LAK on r2SCAN geometries predicts that Ta_Sn-doped Zn2SnO4 (P4122) at 12.5% site fraction, 1.5×10²¹ Ta/cm³ (periodic array of neutral dopants, at the undoped r2SCAN lattice, no spin-orbit coupling) (remark: not checked against measurements) has a mean E − E_VBM of the Ta d level in the CB of 4.51 eV, a minimum energy E_min of the Ta d-derived band in the CB (vs. VBM) of 4.10 eV, a top of the Ta-derived d level resonant in the conduction band, referenced to Ev of 5.02 eV, an occupied fraction of the conduction-band tantalum d level of 0.0 % and a Ta character of the Ta d level in the conduction band of 64 %.